Formula & Space group & Case & Theory & Remark & Result \\
\hline
Ti5Si3 & P63/mcm & interstitial F, most stable site, F next to 6 Ti & DFT (r2SCAN) & - & F vibrational energy ħω (lowest of three modes, frozen host lattice) 29 meV; energy quantum of the second-highest of the three localised fluorine vibrations with the host held fixed 30 meV; highest vibrational mode energy ħω of F (host atoms fixed) 30 meV \\
clean GaAs(001)-c(4×4)β & - & reaction GeH4(g) → GeH3* + H* (dissociative adsorption) at the two atoms of one dimer (bare As and bare As), the dimer is the middle one of its block, 1.28 nm² cell & r2SCAN+rVV10 & not checked against measurements; other bonds change too & energy change on going from the separated reactants to the product 0.55 eV \\
interstitial O near the interface of a-SiO2 on a-InGaZnO4 (interface model 2) & - & 4.0 Å into the amorphous InGaZnO4 from interface 2, bonded to 2 In + 1 Zn at charge +1, bonded to 2 In + 1 Zn at charge -2, Fermi level at the VBM of amorphous InGaZnO4, against O2 molecules & hybrid DFT (HSE06) & one site in one model; the defect moves or rebonds away from this site; not converged with the cell's size; its depth differs with its charge; not checked against measurements & formation energy of the defect with charge q = -1 2.77 eV \\
HCl adsorbed on Rh(211) already carrying 5.6 Cl adatoms per square nanometre & - & in-plane cell area 1.07 nm² & RPBE//rev-vdW-DF2 & the same calculation in rev-vdW-DF2 missed its lab check on clean surfaces & adsorption energy E_ads (negative = bound) 0.16 eV \\
amorphous GaZnO_x (Ga/Zn = 2/1) & - & Ga atom (bonded to 4 O; 3.67 Å from the defect) at interstitial H (charge -1; as H on metal; nearest metals Ga at 1.6 Å, Zn at 1.9 Å, Ga at 3.0 Å, Ga at 3.3 Å and Ga at 3.6 Å) & DFT (r2SCAN) & not checked against measurements; a learned potential made the glass; usually not the lowest form at this charge; includes a lasting rearrangement of the glass; without the cell's charged background, about 0.2 eV higher per unit of positive charge; with the core hole its sign may differ & initial-state chemical shift of the Ga 1s binding energy from its mean in the defect-free film 0.19 eV; Ga 1s binding energy shift without final-state effects, relative to the same atom in the absence of the defect 0.06 eV \\
one additional O atom incorporated in an amorphous Ti35Si22N43 matrix & - & mean of the per-cell values & r2SCAN on a learned potential's geometries & a learned potential made the glass; too high, as those sites weren't relaxed in DFT & median excess energy of the other sites over the most stable one 2.23 eV \\
amorphous In-Ga-Zn oxide (In:Ga:Zn = 2:1:1) & - & O atom (bonded to 2 In and 1 Ga; to 3 In and 1 Ga without the defect; 3.45 Å from the defect) at an O vacancy with one H 2.3 Å away (charge -1; as H on metal; the missing O was bonded to 1 In and 2 Ga; the metals nearest to the vacant site are Ga at 1.7 Å, In at 1.7 Å, Ga at 2.2 Å, Zn at 3.2 Å and In at 3.2 Å) & LAK on r2SCAN geometries & such values missed their lab check; a learned potential made the glass; it may ionize in a larger cell; metals trap two of the electrons, and in HSE06 such forms are almost never as stable as charge +1; the sign means little, as η is near 1 & ¹⁷O quadrupole coupling C_Q (eQV_zz/h) 4.12 MHz \\
MoSi2 & I4/mmm & Re on Mo's site & DFT (r2SCAN) & - & QTAIM atomic charge q(Re) -0.67 e; local magnetic moment on Re 0 μ_B; defect relaxation volume -1.7 Å^3; shortest Re-Si interatomic distance 2.61 angstrom; shortest Re-Mo interatomic distance 3.18 angstrom \\
gaseous GeMe3(OtBu) & - & name: (tert-butoxy)trimethylgermane & G0W0@ωB97X-D3(BJ)//ωB97X-D3(BJ) & - & vertical ionization energy from occupied level 1 (counted from the HOMO, degenerate levels as one) 9.5 eV; vertical ionization energy from occupied level 2 (counted from the HOMO, degenerate levels as one) 10.0 eV; vertical ionization energy from occupied level 3 (counted from the HOMO, degenerate levels as one) 10.9 eV; vertical ionization energy from occupied level 4 (counted from the HOMO, degenerate levels as one) 12.4 eV; vertical ionization energy from occupied level 5 (counted from the HOMO, degenerate levels as one) 12.7 eV; vertical ionization energy from occupied level 6 (counted from the HOMO, degenerate levels as one) 13.0 eV \\
SeWS/SWSe bilayer of Janus WSSe in the AbA BcB configuration & - & out-of-plane pressure of 2 GPa, stacking labeled bottom to top, anions in uppercase & r2SCAN+rVV10 & not checked against measurements & bottom-to-top interlayer electron transfer Δn 3.26 ×10¹² cm⁻² \\
amorphous InZnO_x (In/Zn = 1/1) & - & Zn atom (bonded to 4 O; to 5 O without the defect; 3.23 Å from the defect) at an O vacancy with one H 4.2 Å away (charge +1; as H on metal; the missing O was bonded to 3 In and 1 Zn; the metals nearest to the vacant site are In at 2.0 Å, In at 2.3 Å, In at 2.5 Å, Zn at 2.6 Å and Zn at 2.6 Å) & DFT (r2SCAN) & such values missed their lab check; a learned potential made the glass & ⁶⁷Zn quadrupolar coupling constant C_Q -21.0 MHz; EFG asymmetry parameter η 0.79 \\
bare TiN(100) & - & W atom (in C10H24N3W; bonded to 3 N, and to N of the surface) of the adsorbed product of the step W(NtBu)2(NMe2)2 → W(NtBu)2(NMe2)* + NMe2*, coverage 0.86 per nm² & PBEsol ΔSCF on r2SCAN+rVV10 geometries & its lab check passed, but had no case like this; its calibration, in a metal, may not carry over; the product may have lower forms; less sure for a transition metal in a compound & W 4f7/2 binding energy (referenced to the Fermi level, calibrated to one measured line) 32.39 eV \\